Computed values

NbHfSi [Ima2, no. 46]; OFR2; energy of formation: -0.68 eV/atom
MoZrGe₄ [Cmmm, no. 65], on the lattice of WMoGe4; DFT-r2SCAN; phonon-limited resistivity at 300 K: 15.9 μΩ cm